bare Ru(0001) surface, reaction Ru(EtCp)2 → C14H17Ru* + H* (by C-H scission; Ru(EtCp)2 = bis(ethylcyclopentadienyl)ruthenium) at a full inhibitor layer of benzenethiol (bound by PhSH → C6H5* + S* + ½ H2; 1.9 per nm²), less one molecule per cell,, surface cell area 1.57 nm²
functional: r2SCAN+rVV10
remark: an unconfirmed saddle; the inhibitors move aside, over an unknown barrier
Bader charge of the reacting Ru atom at the transition state: 0.11 e
Bader charge of the reacting C atom at the transition state: -0.27 e
Bader charge of the reacting H atom at the transition state: 0.02 e